MACE-MPA-0 (machine-learned potential) gives monoclinic Fe3Co4Ni5 (space group P2/m, monoclinic) (+3% shear strain between [001] and [010]) an E(ε) − E(0) of 4.168 meV atom⁻¹ and a τ of 3.970 GPa.
PET-OMat-S (machine-learned potential) predicts that rutile GeO2 (space group P42/mnm) (+1% biaxial strain in the (001) plane) has an E(ε) − E(0) of 1.773 meV atom⁻¹ and an average in-plane stress (σxx + σyy)/2 (tensile > 0) of 2.810 GPa.
PET-OMAD-S (machine-learned potential) predicts that rhombohedral Al2CS (space group R3m, rhombohedral) (-1% uniaxial strain along [1-100]) has an E(ε) − E(0) of 0.870 meV atom⁻¹ and an axial stress under uniaxial loading (tensile positive) of -1.798 GPa.
r²SCAN predicts that a 2D form of InGe2SbS5 (+3.6% biaxial strain in its plane) has an E(ε) − E(0) of 21.64 meV atom⁻¹ and an average in-plane stress (tensile positive) of 6.320 N/m.
PET-OMAD-S (machine-learned potential) gives tetragonal Sr3Ru2O5Br2 (space group I4/mmm, tetragonal) (+1.5% biaxial strain in the (001) plane) an E(ε) − E(0) of 1.913 meV atom⁻¹ and an average in-plane stress (σxx + σyy)/2 (tensile > 0) of 1.087 GPa.
GGA-PBEsol predicts that In2GaAlO6 (space group R3) (-4.5% biaxial strain in the (0001) plane) has an E(ε) − E(0) of 62.83 meV atom⁻¹ and an average in-plane stress (σxx + σyy)/2 (tensile > 0) of -21.68 GPa.
SevenNet-0 (machine-learned potential) predicts that monoclinic scandium tantalate (space group Pc, monoclinic) (+1% biaxial strain in the (010) plane) has an E(ε) − E(0) of 1.148 meV atom⁻¹ and an average in-plane stress (σxx + σyy)/2 (tensile > 0) of 1.548 GPa.
rigid-ion Morse (force field) predicts that TiSiO4 (space group C2) (+1.5% biaxial strain in the (001) plane) has an E(ε) − E(0) of 5.422 meV atom⁻¹ and an average in-plane stress (σxx + σyy)/2 (tensile > 0) of 2.878 GPa.